wurtzite aluminium nitride, Li_Al-S_N complex, charge +1, spin 1, about Cs symmetry, nucleus: N with 3 Al at 1.89 to 1.93 Å and 1 Li at 2.10 Å, with the most spin, mean of 2 alike / DD-PBE0 on HSE06 geometries / ¹⁴N Fermi contact hyperfine constant 10.9 MHz / nitrogen-14 anisotropic hyperfine parameter (A∥ − a)/2 17.7 MHz / ¹⁴N NQCC 5.44 MHz / atomic spin population (Voronoi partitioning) 0.753 electrons
BN in F-43m, Fe on B's site, charge -1, spin 2, about D2d symmetry, nucleus: N with 4 B at 1.54 to 1.57 Å, 3.98 Å from the atom with the most spin, mean of 4 alike / HSE06 / ¹⁴N Fermi contact hyperfine constant 1.01 MHz / nitrogen-14 anisotropic hyperfine parameter (A∥ − a)/2 0.18 MHz / ¹⁴N NQCC -0.47 MHz / η_Q 0.02 / atomic spin population (Voronoi partitioning) 0.008 electrons / s-projected spin magnetization within the atom's PAW sphere 0.001 electrons
wurtzite gallium mononitride, Ca_Ga-Cd_Ga complex, charge -1, spin 1/2, about Cs symmetry, nucleus: N with 2 Ga at 1.90 Å, 1 Cd at 2.18 Å and 1 Ca at 2.24 Å, with the most spin / PBEsol on HSE06 geometries / ¹⁴N Fermi contact hyperfine constant 14.4 MHz / nitrogen-14 anisotropic hyperfine parameter (A∥ − a)/2 22.5 MHz / ¹⁴N NQCC 2.05 MHz / atomic spin population (Voronoi partitioning) 0.484 electrons
beta-trisilicon tetranitride, Al_Si-Mg_Si complex, charge 0, spin 1/2, about C1 symmetry, nucleus: N with 2 Si at 1.63 to 1.66 Å and 1 Mg at 1.92 Å, 3.07 Å from the atom with the most spin / HSE06 / ¹⁴N Fermi contact hyperfine constant 2.64 MHz / nitrogen-14 anisotropic hyperfine parameter (A∥ − a)/2 1.72 MHz / ¹⁴N NQCC 1.37 MHz / η_Q 0.65 / atomic spin population (Voronoi partitioning) 0.031 electrons / s-projected spin magnetization within the atom's PAW sphere 0.001 electrons